Computed values

SrCoCu2O4 (P4/mmm)
functional: DFT (PBEsol)
mass density: 5.412 g/cm³
avg. NN distance rNN: 1.971 Å
unit-cell parameter a: 5.454 Å
c: 3.482 Å
mean nearest-neighbour (NN) distance of copper for a coordination number of 4: 1.930 Å
mean nearest-neighbour (NN) distance of cobalt for a coordination number of 4: 1.850 Å

Si6CSn4Ge (P1, no. 1)
functional: DFT (r2SCAN)
mass density: 4.481 g/cm³
avg. NN distance rNN: 2.281 Å
unit-cell parameter a: 5.633 Å
b-axis length: 6.893 Å
c: 8.020 Å
mean nearest-neighbour (NN) distance of germanium for a coordination number of 4: 2.449 Å